When the fcc Ir(111)/Ir(111) interface with 27.8 × 10¹⁴ O atoms/cm² between the two sides (listed from the bottom up, close-packed rows parallel, the two leads twinned) is calculated with r²SCAN (remark: this method missed its lab check; an idealized interface; it has moments that may be an artifact), the work of separation at the weakest cut is 1.99 J/m².
We ran GGA-PBEsol on the Σ25 (534)[11-2] symmetric tilt grain boundary in bcc Nb (remark: not checked against measurements; may depend on the cell's size) and found that its separation work is 4.18 J/m².
We ran HSE on the (111) twin boundary in monoclinic HfO2 (remark: not checked against measurements) and found that its separation work is 1.64 J/m².
We ran r²SCAN on the Σ21 (4-21)[11-2] symmetric tilt grain boundary in bcc W (remark: not checked against measurements) and found that its separation work is 5.10 J/m².
When the Σ49 (853)[-111] symmetric tilt grain boundary in bcc Ta is calculated with RPBE (remark: not checked against measurements), the separation work is 3.93 J/m².
We ran r²SCAN on the Σ33 (714)[11-2] symmetric tilt grain boundary in CsCl-type RuAl (remark: not checked against measurements; the work of separation may be too high) and found that its separation work is 3.61 J/m².
When the Σ3 (11 11 -4)/(1 1 16)[1-10] asymmetric tilt grain boundary in bcc Mo is calculated with RPBE (remark: not checked against measurements), the separation work is 4.54 J/m².
We ran RPBE on the Σ13 (320)[001] symmetric tilt grain boundary in fluorite CoSi2 (remark: not checked against measurements; may include another fault beside the boundary; a lower structure may exist; may depend on the cell's size) and found that its separation work is 2.36 J/m².